{"formula": "missing O atom near the interface of amorphous HfO2 with amorphous In2O3", "case": "2.0 Å into the amorphous HfO2 from interface 1", "xc": "r2SCAN", "remark": "one site in one model; shallow levels aren't counted; a lower structure may be missing", "stable charge state q for any EF in the a-In2O3 gap [e]": 2}